{"formula": "LaZrPd2", "case": "(110)-cut slab, with a thickness of about 7 Å, orientation given in the ordered crystal's own axes", "xc": "GGA-PBEsol", "vacuum work function [eV]": 3.12}
{"formula": "V5Al2", "sg": "C2/m, #12", "case": "(1 0 0) slab, 4.6 Å thick layer", "xc": "LDA", "vacuum work function [eV]": 4.02}
{"formula": "MnFe2PdNi2", "sg": "P4/mmm, #123", "case": "(1 1 0) slab, 3.7 Å thick layer", "xc": "HSE", "vacuum work function [eV]": 4.28}
{"formula": "Sc6Ru5Ge", "sg": "Immm, #71", "case": "(0 0 1) slab, 6.7 Å thick layer", "xc": "HSE", "vacuum work function [eV]": 4.14}
{"formula": "CoPS", "sg": "Pmn21", "case": "(010) surface, 13.1 Å film", "xc": "GGA-PBEsol", "remark": "doubtful", "vacuum work function [eV]": 5.10}
{"formula": "CaAuAl", "sg": "P-62m, #189", "case": "(10-10) slab, 6.2 Å thick layer", "xc": "r²SCAN", "vacuum work function [eV]": 2.73}
{"formula": "Pd4Au3In2", "sg": "C2/m, #12", "case": "(1 0 0) slab, 8.3 Å thick layer", "xc": "WC", "vacuum work function [eV]": 4.72}
{"formula": "Ti6MoCo5", "sg": "Immm, #71", "case": "(0 0 1) slab, 18.8 Å thick layer", "xc": "BEEF-vdW", "remark": "doubtful", "vacuum work function [eV]": 4.38}
{"formula": "MgAu2AgAl2", "sg": "P-3m1, #164", "case": "(10-10) slab, 11.6 Å thick layer", "xc": "GGA-PBEsol", "vacuum work function [eV]": 4.68}
{"formula": "Hf6Zr2N", "sg": "Fm-3m, #225", "case": "(1 1 1) slab, 10.3 Å thick layer", "xc": "r²SCAN", "vacuum work function [eV]": 4.54}
{"formula": "Ru3CoAl4", "case": "(100)-cut slab, t_film ≈ 8 Å, surface ∥ parent {110}_cubic, outermost Al → Cu", "xc": "GGA-PBEsol", "vacuum work function [eV]": 4.93}
{"formula": "LaAuN", "sg": "P4/nmm, #129", "case": "(1 0 0) slab, 5.5 Å thick layer", "xc": "HSE", "vacuum work function [eV]": 2.95}
{"formula": "ZrAg4", "sg": "I4/m", "case": "(110) surface, 13.9 Å film", "xc": "v2-sregTM", "vacuum work function [eV]": 4.48}
{"formula": "YPtAl", "sg": "Pnma, #62", "case": "(0 1 0) slab, 8.7 Å thick layer", "xc": "GGA-PBEsol", "vacuum work function [eV]": 3.98}
{"formula": "TaZn3", "sg": "P6_3/mmc, #194", "case": "(0001) slab, 20.0 Å thick layer", "xc": "vdW-DF3-opt1", "vacuum work function [eV]": 4.46}
{"formula": "ScHfAg", "case": "(001)-cut slab, t_film ≈ 12 Å, surface ∥ parent {001}_tet, Li replacing the outermost Sc", "xc": "GGA-PBEsol", "vacuum work function [eV]": 3.68}
{"formula": "TiRh2Al3", "sg": "P4/mmm, #123", "case": "(1 1 0) slab, 6.2 Å thick layer", "xc": "HSE", "vacuum work function [eV]": 4.40}
{"formula": "HfPd5In4", "sg": "P4/mmm", "case": "(110) surface, 9.4 Å film", "xc": "vdW-DF3-opt1", "vacuum work function [eV]": 4.57}
{"formula": "Mn2AuC", "sg": "R-3m, #166", "case": "(11-20) slab, 5.8 Å thick layer", "xc": "GGA-PBEsol", "vacuum work function [eV]": 4.40}
{"formula": "Ti2RhNiSb2", "sg": "R3m", "case": "(11-20) surface, 8.4 Å film", "xc": "LDA", "vacuum work function [eV]": 4.22}
{"formula": "Ag3Cu", "sg": "R-3m, #166", "case": "(11-20) slab, 7.0 Å thick layer", "xc": "r²SCAN", "vacuum work function [eV]": 4.15}
{"formula": "PdAuIn2", "sg": "Fm-3m", "case": "(110) surface, 7.0 Å film", "xc": "HSE", "vacuum work function [eV]": 4.47}
{"formula": "TiIr", "case": "(010) film, about 8 Å thick ({110} on the underlying tetragonal axes)", "xc": "MS-PBEl", "vacuum work function [eV]": 4.32}
{"formula": "Ta2MoMn", "sg": "P4/mmm, #123", "case": "(1 1 0) slab, 4.4 Å thick layer", "xc": "HSEsol", "vacuum work function [eV]": 4.74}